Within HSE06 on r2SCAN geometries, an In atom (neighbours O at 2.03, 2.11, 2.21, 2.24 and 2.27 Å; nearest metal Ga at 2.91 Å; 4.86 Å from the defect) at an O vacancy (charge +1; the missing O was bonded to 1 In, 1 Ga and 1 Zn; nearest metals In at 2.3 Å, Zn at 2.3 Å, Ga at 2.6 Å, Zn at 3.2 Å and Zn at 3.4 Å) in amorphous InGaZnO4 of low density (5.53 g/cm³) (remark: a learned potential made the glass; it may ionize in a larger cell) is found to have a l = 0 component of the spin population in the atom's PAW augmentation sphere of 0.003 electrons, a p spin population ρ_p inside the atom's PAW sphere of 0.001 electrons and a l = 2 spin population in the atom's PAW augmentation sphere of 0.000 electrons.